DFT results

## amorphous InGaZnO4 of low density (4.75 g/cm³), O atom (neighbours Ga at 1.83 Å (which has 4 O), Zn at 1.96 Å (4 O), In at 2.11 Å (3 O); 1.76 Å from the defect) at an O vacancy (charge +1; the missing O was bonded to 1 In, 1 Ga and 2 Zn; nearest metals Zn at 2.1 Å, Ga at 2.2 Å, In at 2.4 Å, Zn at 2.9 Å and Zn at 2.9 Å)
r2SCAN results
remark: a learned potential made the glass; this form is never the stable one in HSE06
spin-up minus spin-down s-electron count in the atomic PAW sphere: 0.008 electrons
p-electron spin moment of the atom within its PAW sphere: 0.056 electrons